First-principles data

corundum-type gallium oxide, +2.4% (101̄0) biaxial strain / HSE / lattice constant c: 13.78 Å / mass per unit volume: 6.251 g/cc / average nearest-neighbor distance: 1.929 Å / d_min(O–first shell): 1.926 Å / distance from O to its farthest first-shell neighbor: 2.132 Å / out-of-plane strain normal to (101̄0): -1.793 %; vs expt.: unstrained Ga2O3 (corundum, R-3c): a = 4.982, c = 13.439 Å, density 6.44 g/cm³ (calculated from unit cell)
CSi₃ (#59) / SCAN+rVV10 / calculated energy band gap: 0.00 eV